According to LAK ΔSCF on r²SCAN geometries, an O atom (of a hydroxyl; neighbours In at 2.32 Å (which has 6 O), In at 2.34 Å (6 O), In at 2.36 Å (6 O); H at 0.972 Å; 0.97 Å from the defect) at interstitial H (charge +1; as a hydroxyl; nearest metals In at 2.6 Å, In at 2.6 Å, In at 2.7 Å, In at 3.1 Å and In at 3.3 Å) in a-In–Ga–Zn–O with cation ratio In:Ga:Zn = 3:1:2 (remark: a learned potential made the glass; without the cell's charged background, about 0.2 eV higher per unit of positive charge) has an O 1s binding energy relative to the average for oxygen in the defect-free film of 2.03 eV. According to HSE06 ΔSCF, an O atom (bonded to 2 Si at 1.60 to 1.62 Å with an angle of 138°; 4.1 Å into the amorphous SiO2 from the interface) in a stack of SiO2 on (110) silicon (model 2) (remark: atoms' shifts narrowly missed their lab check; one small model of the interface) has an O 1s binding energy shift relative to the average inside the amorphous SiO2 of -0.13 eV.